crystal & symmetry & theory & remark & E_f [eV/atom] & experiment \\
\hline
KAs & P2_12_12_1, orthorhombic & PET-OMAD-S (machine-learned potential) & - & -0.44 & formation enthalpy -102.9 kJ/mol (298 K) \\
SnOsNbLi & F-43m, cubic & LDA & doubtful: it includes the strain energy of another functional's geometry & -0.31 & - \\
Ga4YSr & I-4m2, tetragonal & r²SCAN+SOC & doubtful: it includes the strain energy of another functional's geometry & -0.63 & - \\
Ca4CuNi & Pmn21 & BEEF-vdW & doubtful: it includes the strain energy of another functional's geometry & -0.13 & - \\
Ga2Ni5Pt2 & C2/m, monoclinic & r2SCAN & - & -0.26 & - \\
GaAlRh4FeAg & I-4m2, tetragonal & MS1 & doubtful: it includes the strain energy of another functional's geometry & -0.48 & - \\
Sr6As2PAt3 & C2/m, monoclinic & PET-MAD-S 1.6 (machine-learned potential) & - & -1.64 & - \\
Ti8O15 & P-1, triclinic & PBEsol & doubtful & -3.10 & formation enthalpy -7105 kJ/mol (298 K) \\
SnNi2BaSb & P4/nmm, tetragonal & r²SCAN+rVV10 & - & -0.52 & - \\
Sn2Cd2MgSe5 & R3m, rhombohedral & MACE-MPA-0 (machine-learned potential) & - & -0.60 & - \\
InPd3Mg4 & P4/mmm, tetragonal & PET-OMat-S (machine-learned potential) & doubtful: it relaxed to a cell whose proportions differ from the given one's by over 8% & -0.56 & - \\
NbMoSe2Te2 & Cm & r²SCAN+D3(BJ) & - & -0.62 & - \\
TiSiC2 & P-4m2, tetragonal & MS-PBEl & doubtful: it includes the strain energy of another functional's geometry & -0.13 & - \\
SrBaNaO6I & F-43m, cubic & LDA & - & -2.25 & - \\
NbZrCAs & P-3m1, trigonal & optB88-vdW & doubtful: it includes the strain energy of another functional's geometry & -0.90 & - \\
SrZn2 & P63/mmc & HSE06 & doubtful: it includes the strain energy of another functional's geometry & -0.16 & - \\
Al2Ta3C & P4_132, cubic & PBEsol & - & -0.48 & - \\
Ga4PdPtSc2 & Amm2, orthorhombic & r2SCAN & - & -0.88 & - \\
ZnCd2NAs & P2_1/m, monoclinic & r2SCAN & - & 0.15 & - \\
Ti3PdPt2In3 & P-6 & MACE-MPA-0 (machine-learned potential) & - & -0.51 & - \\
ZrCuTlSe3 & Cmcm, orthorhombic & LDA & doubtful: it includes the strain energy of another functional's geometry & -0.86 & - \\
Cd2SPo & I-42d, tetragonal & revTPSS & doubtful: it includes the strain energy of another functional's geometry & -0.33 & - \\
Y3Ca & P6_3/mmc, hexagonal & PBEsol & - & 0.11 & - \\
GaCuHf2 & Fm-3m, cubic & LDA & doubtful: it includes the strain energy of another functional's geometry & -0.29 & - \\